formula & space group & system & functional & remark & result \\
\hline
H_O (one H on an O site) in amorphous In-Ga-Zn oxide with In:Ga:Zn = 4:1:1 & - & avg. over sites & hybrid DFT (HSE06) & a learned potential made the glass; not checked against measurements; in r2SCAN it would probably ionise first at some sites & lowest single-hop barrier (charge +1, from H on metal to a hydroxyl) 1.21 eV; lowest single-hop barrier (charge +1, H moves among the metals) 1.59 eV \\
Rh & Fm$\bar{3}$m & isolated 0.44 nm thick (111) slab, [1$\bar{2}$1] transport, 2 ML slab, 300 K & PBEsol on rescaled r2SCAN geometries & not checked against measurements; the relaxation wasn't fully converged & ballistic conductance per width (Fermi level shifted by -0.2 eV) 12.0 G₀/nm; ballistic conductance per width (Fermi level shifted by -0.1 eV) 12.0 G₀/nm; ballistic conductance per width (Fermi level shifted by +0.1 eV) 11.4 G₀/nm; ballistic conductance per width (Fermi level shifted by +0.2 eV) 11.1 G₀/nm \\